Simulation summary

rhombohedral Pt2AgB (No. 160) was studied in DFT-PBEsol (remark: without LO-TO splitting), where its maximum zone-center phonon frequency (no LO-TO splitting) equals 483 cm-1.
Within rVV10, a Ge_Pb center in triclinic HPb2PF10 (No. 2) (1/4 substitution) is found to have a ΔE_sub of 1.05 eV.